First-principles data

[ωB97X-D3(BJ)] Al(CH3)2(OH) + H2O → Al(CH3)(OH)2 + CH4 (gas-phase protonolysis): Al-C distance (reacting bond in the first reactant) = 1.94 Å, Al-C Mayer bond order (reacting bond in the first reactant) = 1.08, Hirshfeld charge on the Al in the first reactant = 0.62 e, H-O distance (reacting bond in the second reactant) = 0.96 Å, H-O Mayer bond order (reacting bond in the second reactant) = 1.00